hybrid DFT (HSE06) gives Si<sub>5</sub>C [P3m1] ((0001) in-plane biaxial strain of -1.6%) a calculated VBM–CBM gap of 0.0 eV. DFT (r2SCAN) gives full-Heusler NbFe<sub>2</sub>Al [Fm-3m] ((110) in-plane biaxial strain of -2%) a strain energy E<sub>s</sub> of 16.53 meV/atom and a direction-averaged in-plane stress σ<sub>ip</sub> (positive for tension) of -10.54 GPa. PET-OMat-S (machine-learned potential) predicts that CrMoPt<sub>8</sub> [P4/m] has a formation energy of -0.2 eV per atom. hybrid DFT (HSE06) gives TlMgYCl<sub>6</sub> [P312] a calculated VBM–CBM gap of 5.7 eV. PET-OMat-S (machine-learned potential) gives MgMn<sub>3</sub>STe<sub>3</sub> [Amm2] (remark: not the ground state; without LO-TO splitting) a maximum zone-center phonon frequency (no LO-TO splitting) of 266 cm-1. DFT (PBEsol) predicts that In<sub>2</sub>TeMoO<sub>8</sub> [Cmmm] has a bulk modulus of 156 GPa. r2SCAN+D3(BJ)-ATM predicts that cubic double perovskite Sr<sub>2</sub>AlTaO<sub>6</sub> has a calculated minimum vertical band gap of 4.194 eV. DFT (r2SCAN) gives MoGeSi [I4mm] a ρ<sub>0λ</sub> along c of 55.95 10⁻¹⁶ Ω m².